Simulation summary

With LDA, we obtain for a neutral Hf vacancy (V_Hf) (5-fold site) in Hf2BN [Cmcm] (32-atom supercell) a density of states within about 0.4 eV of the Fermi level of 0.262 states/eV per atom.